DFT results

Crystal & Space group & System & Functional & Remark & Result \\
\hline
surface reaction ScBr3* + AlCl2* ⟶ AlBrCl2* + ScBr2* on the Al/Sc-terminated Al3Sc(111) slab & - & - & RPBE//rev-vdW-DF2 & this method puts whole depositions too far uphill & reaction energy with each species adsorbed separately 0.87 eV \\
aluminum-doped R3m InGaZnO$_4$ with a dopant concentration of 1.4×10²¹ cm⁻³ (11.1% of the indium sites) & - & crystal with separate Ga and Zn layers, neutral dopants in a periodic supercell, undoped r2SCAN lattice parameters, without SOC & LAK on r2SCAN geometries & not checked against measurements & valence-band shift ΔE$_v$ relative to the undoped crystal, aligned at the host cores 0.013 eV; spectral weight P$_{Km}$(k) of the valence band edge state 98 %; Al-projected weight of the valence-band edge 0.0 %; CBM energy of the doped crystal relative to the pristine CBM, after alignment at the host cores 0.015 eV; Bloch character retained by the conduction band edge 100 %; Al character of the CBM 1.1 % \\
freestanding ZrO$_2$ membrane with (111) faces and 2 cation layers, derived from the polar oIII polymorph (Pca2_1) & - & polar direction c, 46 Å² surface cell with 1 H⁺ attached to the negative face and 1 OH⁻ to the positive face & HSE06 on r2SCAN+rVV10 geometries & not checked against measurements; sensitive to the arrangement of H; the k-mesh can miss a band edge & electron affinity (EA) based on the bulk conduction band edge, on the face with positive polarisation charge 2.11 eV; χ (bulk CBM, P⁻ surface) 1.77 eV \\
Cr + Se system (two neutral atoms in free space) & - & lowest electronic state found, interaction energy divided by the bare nuclear Coulomb repulsion & scalar-relativistic r2SCAN & not checked against measurements & Coulomb screening factor for atoms 2 Å apart -0.000413 \\
MgO & Fm-3m & Tc on Mg's site, in its lowest form at each charge & r2SCAN & the supercell may bias an open shell's anisotropy; not checked against measurements & one third of the trace of the isotropic elastic dipole tensor, Tr(P)/3, in the +2 charge state with the Fermi energy at the valence-band edge (positive if the defect expands the lattice) 5.9 eV \\
gaseous [MoBr5]2 & - & - & ωB97M-V//PBE0-D3(BJ) & a ground state's spin is unsure & E$_{BS}$(M$_S$ = 0) − E(S = 1) 0.4 kJ mol⁻¹ \\
gas-phase reaction WO(OiPr)4 → W(O)H(OiPr)3 + Me2CO & - & - & ωB97M-V//PBE0-D3(BJ) & not checked against measurements & one-step enthalpic barrier at 298 K 172.9 kJ mol⁻¹; Gibbs activation energy of the one-step reaction at 298 K and 1 bar 175 kJ mol⁻¹; Gibbs activation energy of the one-step reaction at 500 K and 1 bar 175 kJ mol⁻¹; Gibbs activation energy of the one-step reaction at 700 K and 1 bar 175 kJ mol⁻¹ \\
Ge2 Ni1 & Cmce, #64 & r2SCAN-optimized geometry, lattice parameters a > b > c & r2SCAN + spin-orbit coupling + Boltzmann transport with a constant mean free path & the same calculation in r2SCAN missed its lab check & single-band carrier concentration at 295 K from the absolute value of the mean R$_H$ 13.3 ×10²² cm⁻³; Hall mobility per nanometre of carrier mean free path (T = 295 K) 0.374 cm2/V·s \\
transition state of the gas-phase protolysis Mo(CH2CHCH2)Cp(CO)2 + N2H4 → Mo(NH2NH)Cp(CO)2 + CH3CHCH2 & - & on the singlet potential energy surface & ωB97X-D3(BJ) & - & absolute value of the imaginary frequency 928 cm-1; Hirshfeld group charge Q of the atoms originating from the first reactant 0.06 e \\
α-Al$_2$O$_3$ & - & Ag$_{Al}$ center, charge state -2, off-center Ag, free-carrier scattering neglected, defect concentration 1×10²⁰ cm⁻³, directionally averaged & PBEsol (partly with r2SCAN force constants) + T-matrix and Boltzmann transport & the same calculation in r2SCAN missed its lab check on dopants that give free carriers; the defect's scattering is probably a little low; may not be converged in the phonon mesh & reduction in lattice thermal conductivity at 300 K 34 %; additional thermal resistivity at 300 K 14 m K/kW \\
single W adatom on Ru(0001) with 0.25 ML In substituted into the top layer & - & - & PBEsol & the added element's arrangement is assumed & distance to the closest Ru atom at the energetically most favorable site 2.33 Å; vertical distance above the outermost atom of the clean surface, at the minimum-energy site 1.01 Å; Bader partial charge at the energetically preferred site 0.41 e; absolute Hirshfeld spin moment of the adatom at its most stable site 0.00 Bohr magnetons \\
gaseous Mo(EtCp)2H & - & name: bis(ethylcyclopentadienyl)hydridomolybdenum & binary-encounter-Bethe (BEB) theory on Hartree-Fock orbitals with an ωB97M-V threshold & not checked against measurements; Hartree-Fock's electronic state may differ from DFT's & maximum of the total ionization cross section σ$_{ion}$(E) for electron collisions 38.1 Å²; energy of the electron-impact ionisation cross-section maximum 72 eV \\
Si (Fd-3m) with As on 1.85% of the Si sites (9.2×10²⁰ cm⁻³) & - & periodic array of neutral dopants, at the undoped r2SCAN lattice, no spin-orbit coupling & r2SCAN & the same calculation in HSE06 missed its lab check & electron optical mass 0.371 m_e; unscreened plasma frequency 1.85 eV \\
amorphous InGaZnO4 & - & Zn atom (bonded to 4 O; 2.33 Å from the defect) at interstitial H (charge -1; as a hydroxyl; nearest metals Zn at 2.3 Å, In at 2.4 Å, Zn at 2.4 Å, Zn at 2.5 Å and Zn at 2.8 Å) & HSE06 on r2SCAN geometries & such values missed their lab check; a learned potential made the glass; it may ionize in a larger cell; metals trap two of the electrons, and in HSE06 such forms are almost never as stable as charge +1; includes a lasting rearrangement of the glass & ⁶⁷Zn NMR quadrupolar coupling parameter C_Q 28.9 MHz \\
Al(CH$_3$)I$_2$* → Al(CH$_3$)I* + I* on Mo(110) & - & - & r2SCAN+rVV10//rev-vdW-DF2 & this method puts whole depositions too far uphill; a bond is so stretched that an adsorbate may be little more than its pieces; a pose with a barely broken bond is lower; an adsorbate has partly split & reaction energy with each species adsorbed separately -0.17 eV \\
B-La co-doped wurtzite AlN with 4.17% B and 4.17% La on the cation sites & - & unstressed, disorder represented by a single Al$_{44}$B$_2$La$_2$N$_{48}$ quasirandom cell & PBEsol & the same calculation in r2SCAN+rVV10 missed its lab check & in-plane optical dielectric constant (perpendicular to c) 4.90; high-frequency dielectric constant parallel to the c axis 5.06 \\
reaction Pt(CH3)3Cp(g) + SiH4(g) → PtSi(s) + CpH(g) + 3/2 C2H4(g) + 3 H2(g) & - & - & ωB97M(2) with measured sublimation enthalpies and rev-vdW-DF2's formation energy of the solid & the same calculation in ωB97M-V missed its lab check & 298 K reaction enthalpy -1.42 eV \\
hexagonal 4H polymorph of CaTiO$_3$ & - & relaxed to zero stress, P31c symmetry & r2SCAN+rVV10 & not checked against measurements; the 4H hexagonal cell's phonons weren't tested & min. lattice const. 5.453 Å; intermediate lattice parameter 5.453 Å; maximum cell edge length, max(a, b, c) 9.430 Å; cell volume per formula unit 60.71 Å³; maximum ionic displacement relative to the ideal sites 0.89 Å \\
3C-SiC (F-43m) with Sn on 1.56% of the C sites (7.6×10²⁰ cm⁻³) & - & periodic array of neutral dopants, at the undoped r2SCAN lattice, no spin-orbit coupling & TASK on r2SCAN geometries & not checked against measurements & calculated mean energy of the Sn p level in the gap (above the valence band edge) 0.96 eV; calculated bottom of the Sn p level in the gap (above the valence band edge) 0.54 eV; calculated top of the Sn p level in the gap (above the valence band edge) 1.25 eV; occupancy of the Sn p level in the band gap 100 %; share on Sn of the Sn p level in the gap 33 % \\
Au3 Li1 Sn4 & P6$_3$mc, #186 & r2SCAN-relaxed structure & PBEsol + Boltzmann transport with a constant mean free path & the same calculation in r2SCAN missed its lab check; so anisotropic that a polycrystal's value can lie far from the mean & normal Hall coefficient at 295 K (low field along a, negative for n-type conduction) 0.604 ×10⁻¹⁰ m³/C; weak-field ordinary Hall constant at 295 K for a c-axis field (positive if hole-like) 5.42 ×10⁻¹⁰ m³/C; directionally averaged low-field Hall coefficient R$_0$ at T = 295 K 2.21 ×10⁻¹⁰ m³/C \\
non-crystalline In–Ga–Zn oxide with [In]:[Ga]:[Zn] = 3:1:2 & - & Ga atom (bonded to 4 O; 3.48 Å from the defect) at interstitial H (charge +1; as a hydroxyl; nearest metals Zn at 2.3 Å, Zn at 2.4 Å, In at 2.6 Å, In at 2.6 Å and In at 2.8 Å) & LAK on r2SCAN geometries & such values missed their lab check; a learned potential made the glass & ⁷¹Ga QCC (C_Q) 17.3 MHz \\
C36 NbZn$_2$ & P6$_3$/mmc, #194 & r2SCAN-relaxed structure & HSE06 + Boltzmann transport with a constant mean free path & the same calculation in r2SCAN missed its lab check; the mean Hall coefficient's sign depends on the scattering that is assumed & normal Hall coefficient at 295 K (low field along a, negative for n-type conduction) 4.37 ×10⁻¹⁰ m³/C; weak-field ordinary Hall constant at 295 K for a c-axis field (positive if hole-like) -4.76 ×10⁻¹⁰ m³/C; directionally averaged low-field Hall coefficient R$_0$ at T = 295 K 1.33 ×10⁻¹⁰ m³/C \\
lone tungsten adatom on monolayer WS$_2$ & - & before reaction with the surface & r2SCAN+rVV10 & this method missed its lab check & adatom binding energy E$_b$, free-atom reference (positive = bound) 1.42 eV \\
bare (111) face of copper & - & reaction [C2H5S]* + Hf(NMe2)4 → NMe2* + [C2H5S]Hf(NMe2)3 (Hf(NMe2)4 = tetrakis(dimethylamido)hafnium) at a full inhibitor layer of ethanethiol (bound by EtSH → C2H5S* + ½ H2; 6.1 per nm²), less one molecule per cell,, A = 1.48 nm² per cell & rev-vdW-DF2//r2SCAN+rVV10 & not checked against measurements & reaction energy including product desorption, relative to the separated reactants 1.20 eV \\